Computed values

We ran r2SCAN+rVV10 on the etch step (*O)3SiF + COF2(g) → (*O)2SiF2 + *OCOF (COF2 breaking the Si-O back bond) on hydroxylated α-cristobalite SiO2(101) (4.9 OH/nm², single silanols) (A_cell = 1.63 nm²) and found that its highest occupied level of the slab relative to the vacuum level before reaction is -8.21 eV, its vacuum-aligned LUMO level of the starting slab is -1.53 eV and its outward dipole moment of the cell at the TS relative to the unreacted surface is -0.10 e Å.
We ran r2SCAN+rVV10 on the etch step (*Ge)(*Si)SiCl2 + HCl(g) → (*Ge)SiCl3 + *SiH (HCl breaking the Si-Si back bond; once the site has reacted with 1 Cl2; Ge in place of one of the site's Si neighbours) on chlorine-passivated Si(100)-2×1 surface with one chlorine atom on each dimer atom (A_cell = 1.18 nm²) (remark: includes the strain of a crowded layer; its k-points omit Γ, so the gap may be too wide) and found that its highest occupied level of the slab relative to the vacuum level before reaction is -6.11 eV, its vacuum-aligned LUMO level of the starting slab is -4.62 eV, its highest occupied orbital energy ε_HOMO of the slab relative to E_vac (post-step, any volatile product removed) is -6.18 eV and its bottom of the slab's unoccupied states relative to vacuum at the end of the step, with any evolved gas removed is -4.55 eV.